HSE06 on r2SCAN+rVV10 geometries predicts that Be-doped polar orthorhombic Hf0.5Zr0.5O2 (Pca2₁) with Be on 3.12% of cation sites and charge-compensating vacancies on 1.56% of O sites ((001) layer under equibiaxial strain of -2%, one Zr16Hf15BeO63 special quasi-random cell, domain-wall-free switching through Pbcm with oxygen displaced across the cation layers) has a calculated band gap (at the transition state) of 5.2 eV. r²SCAN gives an unsupported (100) film with a thickness of 1.68 nm, made of PdSi (space group Pnma, No. 62) (24-atomic-layer slab, Si-terminated on both sides, unrelaxed spacing of 0.97 Å to the subsurface Pd layer, T = 300 K, transport along [010], projected onto atomic spheres) a share of the ballistic conductance (layer 1 from the top, Si) of 3.3 %, a share of the ballistic conductance (layer 2 from the top, Pd) of 7.9 %, a share of the ballistic conductance (layer 3 from the top, Pd) of 6.9 %, a share of the ballistic conductance (layer 4 from the top, Si) of 2.2 %, a share of the ballistic conductance (layer 5 from the top, Si) of 2.5 % and a share of the ballistic conductance (layer 6 from the top, Pd) of 5.2 %. r²SCAN predicts that S diffusion along the Rh(111)/N-terminated WC-type TaN(0001) coincidence interface (16:13 surface unit cells, twist angle 13.9°, in-plane strain in TaN of 1.5% and 1.5%) (remark: this method missed its lab check; an idealized interface) has a migration barrier of the pair of substitutional S and a vacancy on Rh sites (along [-101]) of 1.51 eV and a migration barrier of the pair of substitutional S and a vacancy on Rh sites (along [1-21]) of 1.51 eV. harmonic transition-state theory on rev-vdW-DF2 predicts that the reaction CH3CH(CH3)OH* → CH3CH(CH3)O* + H* on Mo(110) precovered with 10.7 F per nm² (1.12 nm² cell) (remark: this method missed its lab check on clean surfaces' barriers; the layer has a lower arrangement that the search missed; the barrier may be too high, as the path starts above the reactants' lowest state; may be too fast, as any rise to the separated fragments isn't counted) has a log10 of the forward rate constant in s⁻¹ (200 °C) of 6.0, a log10 of the forward rate constant in s⁻¹ (300 °C) of 7.2 and a log10 of the forward rate constant in s⁻¹ (400 °C) of 8.1. transition-state theory on HSE06-D3(BJ)//r2SCAN+rVV10 predicts that the ligand transfer O* + PCl3 → O-PCl2* + Cl*, which hands Cl to a top Y atom (originally bonded to 5 O) on clean bixbyite Y2O3(111) (1.94 nm² supercell) (remark: not checked against measurements; a barrierless path may exist; a lower path may exist; the ligand ends on another atom) has a log10 of the rate constant of crossing the barrier in s⁻¹ (from the adsorbed state, 150 °C) of 10.3, a log10 of the rate constant of crossing the barrier in s⁻¹ (from the adsorbed state, 250 °C) of 10.7 and a log10 of the rate constant of crossing the barrier in s⁻¹ (from the adsorbed state, 350 °C) of 11.0. HSE06 gives the Be_B–V_B center in BN (space group F-43m, No. 216) (most stable configuration of each charge state) (remark: the spin is unsure; the pair may not be bound; not checked against measurements) a transition level above the valence band top at a hydrostatic volume change of -1.5% (0/-1) of 0.912 eV, a transition level above the valence band top at a hydrostatic volume change of +1.5% (0/-1) of 0.965 eV, a transition level above the valence band top at -2% biaxial strain in the (001) plane in the most favourable orientation (0/-1) of 0.821 eV, a transition level above the valence band top at +2% biaxial strain in the (001) plane in the most favourable orientation (0/-1) of 0.830 eV, a transition level above the valence band top at -1% strain under uniaxial stress along [110] in the most favourable orientation (0/-1) of 0.905 eV and a transition level above the valence band top at +1% strain under uniaxial stress along [110] in the most favourable orientation (0/-1) of 0.921 eV. DD-PBE0 on HSE06 geometries gives the Si_As–V_As center in cubic GaAs (charge +1, spin 1/2, about Cs symmetry, nucleus: Ga with 4 As at 2.45 to 2.48 Å, 4.03 Å from the atom with the most spin) (remark: this charge is never the stable one) a net spin on the atom (in its Voronoi cell) of 0.016 electrons. HSE06 on r2SCAN geometries predicts that a Zn atom (bonded to 4 O; 2.64 Å from the defect) at interstitial H (charge -1; as a hydroxyl; nearest metals Zn at 2.4 Å, In at 2.5 Å, Zn at 2.6 Å, In at 2.7 Å and Zn at 2.7 Å) in non-crystalline In-Zn oxide of metal composition In:Zn = 1:2 (remark: such values missed their lab check; a learned potential made the glass; it may ionize in a larger cell; metals trap two of the electrons, and in HSE06 such forms are almost never as stable as charge +1) has a quadrupole coupling C_Q of ⁶⁷Zn of -17.8 MHz. optB88-vdW//rev-vdW-DF2 gives the balanced reaction Ni(PF3)4(g) + 1/2 [AlI3]2(g) + 3/2 H2(g) → NiAl(s) + 4 PF3(g) + 3 HI(g) (remark: this method missed its lab check, putting depositions too far uphill) a reaction free energy with each gas at 1 bar (300 °C) of 0.04 eV and a reaction free energy with each gas at 1 bar (400 °C) of -0.58 eV. DD-r2SCAN gives the Y_Hf–Y_Hf center in HfSiO4 (space group I4_1/amd, No. 141) (most stable configuration of each charge state) (remark: not checked against measurements) a relaxation volume (charge 0) of 18.9 Å³. HSE06 on r2SCAN geometries gives an O atom (bonded to 1 In, 1 Ga and 1 Zn at 1.84 to 2.04 Å) in a-InGaZnO (In:Ga:Zn = 1:2:1) (defect-free, melt-quenched sample 8) (remark: such values missed their lab check; a learned potential made the glass) a quadrupole coupling C_Q of ¹⁷O of 5.82 MHz. a mean-field microkinetic model on rev-vdW-DF2 (worse than guessing on published processes) gives thermal ALD of NiSi onto the (111) surface of NiSi, Ni/Si-terminated, from bis(ethylcyclopentadienyl)nickel(II) and then SiH4 (doses: 10 Pa for 2 s then 100 Pa for 10 s, with 5 s purges) (remark: this model missed its lab check; growth from the precursor alone may be false; the model has no sink for the precursor's carbon, so any that stays limits growth) a lowest temperature of the ALD window (scanned from 50 to 400 °C) of 75 °C. r²SCAN gives the B_Ge–N_Ge center in Ge-I (at the measured lattice, charge 0, C3v symmetry, atom: the defect's N, with 3 Ge as neighbours) an on-site force constant (stiffest axis, with all other atoms held) of 14.2 eV/Å², an on-site force constant (middle axis, with all other atoms held) of 14.2 eV/Å² and an on-site force constant (softest axis, with all other atoms held) of 3.19 eV/Å². r²SCAN gives Ge on Si's site next to P on Si's site in 4H-SiC (space group P63mc) (4H polytype, charge +1, on the Si site with 4 C at 1.89 to 1.90 Å and the Si site with 4 C at 1.88 to 1.89 Å, atom: C with 1 P at 1.81 Å, 2 Si at 1.91 Å and 1 Ge at 1.99 Å, 1.8 Å from the defect) a Bader charge of C (ground state) of -2.26 e and a change in the Bader charge of C (from the perfect crystal) of 0.51 e. HSE06-D3//r2SCAN+rVV10 predicts that the GeCl4/monoclinic HfO2(-111) adsorption system, bare surface (coverage 0.76 per nm², reacted: split into GeCl3 (on Hf and O) and Cl (on Hf), 1 Ge-Cl bond opened) (remark: not checked against measurements; other products may be lower) has a reactive adsorption energy from the gas (negative if exothermic) of -2.68 eV. harmonic transition-state theory on RPBE//rev-vdW-DF2 gives the reaction Ti(N(CH3)2)2Cl2* → Ti(N(CH3)2)2Cl* + Cl* on Al-terminated γ-TiAl(110) precovered with 7.3 Cl per nm² (supercell area of 1.37 nm²) (remark: the surface itself rearranges; the layer rearranges into a lower form than its reference; the layer has a lower arrangement that the search missed; the saddle has no imaginary mode on a rigid slab; counts from the reactant's rearranged layer; the top may be too high, as its layer is in a higher form than the reactant's; the search may have missed a lower arrangement of the layer; may include a further rebuilding of the surface; the layer is metastable; may be too fast, as any rise to the separated fragments isn't counted; the reactant is unbound in this method, so this means little) a log10 of the forward rate constant in s⁻¹ (200 °C) of -22.4, a log10 of the forward rate constant in s⁻¹ (300 °C) of -17.1 and a log10 of the forward rate constant in s⁻¹ (400 °C) of -13.5. transition-state theory with Eckart tunneling on ωB97M-V//ωB97X-D3(BJ) predicts that the ligand redistribution Pt(CH2CHCH2)2(g) + Si2H6(g) → PtH(CH2CHCH2)(g) + CH2CHCH2SiH2SiH3(g) (remark: not checked against measurements; a lower saddle may exist) has a log10 of the reaction probability per collision (100 °C, high-pressure limit) of -12.6, a log10 of the reaction probability per collision (200 °C, high-pressure limit) of -10.9, a log10 of the reaction probability per collision (300 °C, high-pressure limit) of -9.8 and a log10 of the reaction probability per collision (400 °C, high-pressure limit) of -9.1. r2SCAN+rVV10 predicts that monoclinic (P21/c) HfO2 with Mg on 6.25% of the cation sites and Nb on 12.5% of the cation sites (stress-free, one quasi-random Hf26Nb4Mg2O64 cell) (remark: not checked against measurements) has a mean optical permittivity of 4.73. rev-vdW-DF2 predicts that Al4 adsorbed on single-layer 1T-SnS2 (lowest-energy structure found, unreacted with the surface) (remark: the same calculation in r2SCAN+rVV10 missed its lab check; the intact adatom is only metastable; rests on an intact structure that is metastable against reacting with the surface; the flat form isn't level) has a binding energy per atom against isolated adatoms (positive if bound) of 0.37 eV. PBEsol gives cluster of 5 Zn atoms on Ti(0001) (lowest-energy structure lying parallel to the surface) (remark: the program warned about an electronic state; the slab's magnetism may be an artefact) a shortest Zn-Zn distance within the cluster of 2.64 Å, a shortest distance to a surface Ti atom of 2.50 Å, a net Hirshfeld spin moment on the cluster of 0.0 μB and an adhesion energy against the free cluster frozen in this shape (positive if bound) of 8.85 eV. r2SCAN ΔSCF gives an O atom (neighbours Ga at 1.86 Å (which has 5 O), Ga at 1.89 Å (5 O), In at 2.11 Å (5 O)) in a-InGaZnO (In:Ga:Zn = 1:4:1) (defect-free, melt-quenched sample 7) (remark: not checked against measurements; a learned potential made the glass) a core-level O 1s binding-energy shift (relative to its element's mean in the defect-free film) of -0.27 eV. RPBE gives RuSi (space group Pm-3m, No. 221) (under (110)[001] shear, all other stress components relaxed) (remark: the same calculation in r2SCAN missed its lab check; in r2SCAN an instability sets in before the peak) an ideal shear strength (first peak of the true stress) of 14.4 GPa. HSE06 (relaxed in HSE06) + transition-state theory with r2SCAN prefactors gives an O vacancy occupied by two H in amorphous Ga-Zn oxide with Ga:Zn = 2:1 (averaged over sites) (remark: a learned potential made the glass; not checked against measurements) a log10 of the lowest-barrier hop's rate per second (charge 0, H moves among the metals, at 100 °C) of 1.9. HSE06 on r2SCAN geometries gives a Ga atom (bonded to 5 O at 1.84 to 2.29 Å) (the lower in coupling of 2 such) in amorphous In-Ga-Zn oxide (In:Ga:Zn = 2:3:1) (defect-free, quenched sample 7) (remark: such values missed their lab check; a learned potential made the glass) a quadrupole coupling C_Q of ⁷¹Ga of -28.2 MHz. r2SCAN+rVV10//rev-vdW-DF2 predicts that the surface reaction SiH(CH3)3_ads → SiH(CH3)2_ads + CH3_ads on Ir(111) with a F precoverage of 11.6 × 10¹⁴ atoms/cm² (supercell area of 1.03 nm²) (remark: the same calculation in rev-vdW-DF2 missed its lab check on clean surfaces' barriers; an adsorbed state may be short-lived; only an estimate, as no saddle converged) has an activation barrier from the adsorbed reactant of 0.46 eV. harmonic transition-state theory on RPBE//rev-vdW-DF2 gives the reaction Al(dmap)I2* → AlI2* + dmap* on Al-terminated Ni2Al3(10-11) (dmap: 1-dimethylamino-2-propoxide) (remark: the barrier may be far too high, as the path may not begin at the reactant's lowest pose; DFT didn't follow the whole path; further bonds break past the saddle) a log10 of the forward rate constant in s⁻¹ (200 °C) of 8.7, a log10 of the forward rate constant in s⁻¹ (300 °C) of 9.6, a log10 of the forward rate constant in s⁻¹ (400 °C) of 10.2, a log10 of the backward rate constant in s⁻¹ (300 °C, per site at unit coverages) of 3.5 and a log10 of the reaction probability per collision from the gas (300 °C) of -5.2. r2SCAN+rVV10 on rev-vdW-DF2 geometries predicts that an ordered monolayer of the thiol C8H18S (R-SH → RS* + ½ H2, R = octyl) on unmodified nickel (111) (molecules packed at 5.5 per nm², 2 to a cell) (remark: not checked against measurements; uncertain by about 0.2 μB) has a change in the ferromagnetic slab's spin moment on coating of -0.3 μB per molecule. harmonic transition-state theory on r2SCAN+rVV10//rev-vdW-DF2 predicts that the reaction CH3CHC* → CH2CHC* + H* on Pt(111) (remark: the same calculation in rev-vdW-DF2 missed its lab check on barriers) has a log10 of the forward rate constant in s⁻¹ (200 °C) of 3.4, a log10 of the forward rate constant in s⁻¹ (300 °C) of 5.1, a log10 of the forward rate constant in s⁻¹ (400 °C) of 6.3 and a log10 of the backward rate constant in s⁻¹ (300 °C, per site at unit coverages) of 4.7. HSE06 gives the In_Si–In_Si center in c-Si (most stable configuration of each charge state) a relaxation volume (charge 0) of 23.1 Å³, a slope of the formation energy with tensile biaxial strain in the (001) plane (charge 0) of -177 meV/%, a slope of the formation energy with tensile strain under uniaxial stress along [110] (charge 0, minimum over orientations) of -137 meV/% and a slope of the formation energy with tensile strain under uniaxial stress along [110] (charge 0, maximum over orientations) of -29 meV/%. PBE0-D3(BJ)//ωB97X-D3(BJ) gives the gas-phase proton-transfer reaction SiCl4 + CH3CH2OH → SiCl3OCH2CH3 + HCl a reaction enthalpy at 298 K of -26.1 kJ/mol. RPBE//rev-vdW-DF2 predicts that scission of surface-bound RhCl(CO)₂ into surface-bound RhCl(CO) and CO on Rh(211) predosed with Cl to 5.6 atoms/nm² (in-plane cell area 1.07 nm²) (remark: the layer rearranges into a higher form than its reference, and a lower one may exist) has an activation barrier from the adsorbed reactant of 0.59 eV and an energy of the transition state less that on the clean surface, both relative to the gas of 2.25 eV. r2SCAN ΔSCF on r2SCAN+rVV10 geometries gives a surface Zr atom (bonded to 6 O, and to O of the adsorbate; 1.1 Å below the adsorbate-free surface's top heavy atom) beside the adsorbed product of the step O-Hf(NEtMe)3* + H2O → O-Hf(NEtMe)2(OH)* + HNEtMe (earlier: Hf(NEtMe)4 binds at O-H and loses NEtMe as HNEtMe) on hydroxylated monoclinic ZrO2(001), with 7.5 bridging OH per nm² (coverage 0.93 per nm²) (remark: its lab check passed, but had no case like this; its calibration, in a metal, may not carry over; the product may have lower forms; less sure for a transition metal in a compound) a core-level Zr 3d5/2 binding energy (from the vacuum level of the adsorbate-free surface, calibrated to one measured line) of 186.53 eV.